| formula | symmetry | case | theory | remark | calculated smallest direct gap [eV] |
|---|---|---|---|---|---|
| monoclinic MoSTe | Cm, no. 8 | uniaxially strained by +3% along [001] | r2SCAN | - | 1.002 |
| monoclinic GeO7Sc2Si | Cm, no. 8 | biaxial ε_∥ = +0.8%, (001) plane | HSE06 | - | 6.643 |
| AlGa5N6 | P-6m2 | - | HSE06 | - | 2.916 |
| trigonal CdHgS4Zn2 | P3m1, no. 156 | biaxial ε_∥ = +2%, (0001) plane | HSE06@PBE | - | 1.676 |
| HfZrSi2O8 | I-4 | - | HSE06@PBE | - | 6.596 |
| tetragonal HfSe4Zr | P-4m2, no. 115 | - | r2SCAN | - | 0.729 |
| CaPb2Sn3O9 | P4mm | - | PBEsol | - | 2.056 |
| trigonal AsS9Sb2Tl9 | P3m1, no. 156 | biaxially strained by +3% in the (11-20) plane, cell otherwise fixed | HSE06@PBE | - | 2.278 |
| monoclinic HfO4Zr | Pc, no. 7 | biaxially strained by +2.25% in the (010) plane, cell otherwise fixed | HSE06@PBE | - | 5.970 |
| cubic Ba2LaO6Ta | Fm-3m, no. 225 | - | SCAN | - | 3.966 |
| monoclinic N5Sc4Y | C2/m, no. 12 | - | r2SCAN | - | 1.182 |
| orthorhombic HfS8Zr3 | Cmmm, no. 65 | - | r2SCAN | doubtful: the gap is so narrow that the bands may be crossed or inverted | 0.020 |
| WMoO4 | - | sheet | HSE06@PBE | - | 2.562 |
| rhombohedral AlO3Sc | R3c, no. 161 | biaxial ε_∥ = +1.5%, (0001) plane | HSEsol | - | 6.643 |
| SnSiO4 | F-43m | - | PBE0@PBE | - | 5.665 |
| rhombohedral Al2PSb | R3m, no. 160 | - | HSEsol | - | 1.027 |